First-principles data

According to r²SCAN, orthorhombic silver aluminium oxide (+4.5% [001] uniaxial strain) has a static dielectric constant ε0 of 9.5.

At the PBEsol level, rhombohedral Sn3Si4Ge7 in R3m shows a bulk elastic modulus of 65 GPa.

According to r²SCAN+SOC, B2 PtAl in Pm-3m has a DOS within ~0.2 eV of EF of 0.321 states/eV per atom.

At the HSE06 level, Mo3W in Pm-3n shows a DOS within ~0.4 eV of EF of 0.475 states/eV per atom and a highest zone-center phonon frequency of the computed cell of 266.4 cm-1.

According to PBEsol, SrMn2Sb2 in P-3m1 (+2% biaxial strain in the (0001) plane, other dimensions held) (remark: not the ground state) has an average distance from each atom to its closest neighbor of 2.769 angstrom, a shortest Sr nearest-neighbour distance of 3.308 angstrom and a distance from Sr to its farthest first-shell neighbor of 3.308 angstrom.

At the PBEsol level, SrSb2SnO6 in R3 (+4.5% uniaxial strain along [0001]) (remark: doubtful) shows a lattice parameter c of 16.96 angstrom.

According to r²SCAN, monoclinic InSeO3F in P2_1/m has a hole effective mass (harmonic mean over directions) of 1.525 mₑ.

At the HSE06 level, monoclinic Ca6SeS5 in C2/m shows a ΔEf of -2.31 eV/atom.

According to PBEsol, rhombohedral Al3Sc2Ge in R-3m has a bulk elastic modulus of 94 GPa.

At the AM05+SOC level, cubic FeNb3 in Fm-3m shows a DOS within ~0.2 eV of EF of 0.697 states/eV per atom.

At the PBEsol level, monoclinic TiAg2NaF7 in Cm shows a G_Hill of 14.01 GPa, a Hill-averaged Young's modulus of 37.82 GPa, a highest zone-center phonon frequency of the computed cell of 535.1 cm-1, an isotropic Poisson ratio (VRH) of 0.350, a polycrystalline longitudinal sound velocity of 3.538 km/s and a transverse acoustic velocity vT in polycrystalline form of 1.698 km/s.

According to PBEsol, Ti2WPd in P4/mmm has an elastic stiffness constant C13 of 131.5 GPa, an elastic stiffness constant C33 of 286.3 GPa, an elastic stiffness constant C44 of 69.01 GPa, an orientationally averaged unscreened plasma frequency of 4.577 eV, an unscreened plasma energy in the basal plane of 4.978 eV and an unscreened plasma frequency along c of 3.645 eV.

At the HSE06 level, orthorhombic Ga2LaSr in Amm2 shows a computed band-gap energy of 0.00 eV.

At the r²SCAN+D3(BJ) level, monoclinic AuCuF4 in C2/m shows an atomic volume of 13.3 A^3/atom.

At the PBEsol level, tetragonal HgCsF in P4/nmm shows an elastic stiffness constant C13 of 10.32 GPa, an elastic stiffness constant C33 of 23.46 GPa, an elastic stiffness constant C44 of 4.81 GPa, an isotropic Poisson ratio (VRH) of 0.322, a polycrystalline longitudinal sound velocity of 2.033 km/s and a transverse acoustic velocity vT in polycrystalline form of 1.042 km/s.

According to HISS+SOC, orthorhombic V2NbC in Cmcm has an atomic volume of 11.5 A^3/atom.